| formula | symmetry | system | method | remark | result |
|---|---|---|---|---|---|
| monoclinic Pb6SSe5 | C2/m | phosphorus at the selenium position (PSe) (site 3 of 3), with 10% phosphorus | GGA-PBE | - | a 22.67 Å; unit-cell parameter b 4.341 Å; lattice parameter c 7.497 Å; mean distance between the dopant and its 6 nearest neighbours 2.951 Å; relative change in volume per atom -1.817 % |
| HfTiO4 | I-4m2 | Nb substituting for Ti, under -1.6% of biaxial strain in the (001) plane, 1 in 5 | GGA-PBEsol | - | substitutional energy 1.36 eV |
| Zr4S2Se3Te3 | P3m1 | neutral Zr vacancy (site 1 of 4), 48-atom cell | r2SCAN+rVV10 | - | mean radial shift ⟨Δr⟩ of the defect's first neighbours (negative if inward) 0.010 Å; displacement d_max of the most displaced host atom 0.435 Å |
| monoclinic HfO2 | P21/c | - | r2SCAN meta-GGA | - | closest atom–atom distance 2.034 Å |
| orthorhombic ordered Sn0.5Ge0.5O2 | Cmmm | neutral vacant oxygen site (VO) (next to 2 Ge and 1 Sn), relative to the pure elements, supercell of 24 atoms | GGA-PBEsol | - | defect formation enthalpy ΔHf 3.89 eV |
| rhombohedral diantimony tritelluride | R-3m | free-standing 2D crystal, 1 layer thick | PBE+D3(BJ) | - | ⟨dNN⟩ 3.024 Å; thickness between the outermost atoms 7.407 Å; a 4.239 Å |
| Ge5SiN8 | Pm | - | GGA-PBEsol | - | a 7.973 Å; unit-cell parameter b 3.054 Å; lattice parameter c 7.988 Å |
| monoclinic SnTiS4 | C2/m | free-standing 2D crystal, 2-layer | r2SCAN meta-GGA | - | E_vac − E_VBM 6.67 eV |
| WGe2 | I4/mmm | Ga substituting for Ge, 1 in 18 | optB88-vdW | doubtful: it includes the strain energy of another functional's geometry | substitutional energy -0.38 eV |
| TiW2 | Cmmm | neutral Ti vacancy, 36-atom cell | r2SCAN meta-GGA | - | average DOS within approximately ±0.4 eV of the Fermi level 0.901 states/eV per atom |
| trigonal Hf3SSe5 | P3m1 | neutral vacant hafnium site (VHf) (site 3 of 3), 63 atoms/cell | r2SCAN+rVV10 | doubtful: the moment doesn't fit the electron count, so bands are partly filled on this k-mesh | net spin magnetisation per cell 2.366 μB; maximum spin magnetic moment on a single atom 0.219 μB |
| monoclinic Pb6Se2STe3 | Cm | - | GFN1-xTB (tight binding) | - | frequency of the highest optical mode at Γ in the computed cell 241.0 cm-1 |